First-principles data

## Ti7Te (space group Fm-3m)
r²SCAN results
remark: the magnetic order is undecided
highest magnetic moment on any atom: 0.49 Bohr magnetons
J_s: 0.00 T
absolute spin polarisation at the Fermi level: 0.00 %
energy of the lowest non-ferromagnetic order relative to the ferromagnetic state: -5 meV per magnetic atom